## rhombohedral Al2HfMgO6 (space group R3)
AM05 results
ε∞ (isotropic average): 3.743
n∞ (orientational average): 1.935
Δn (ne − no): -0.047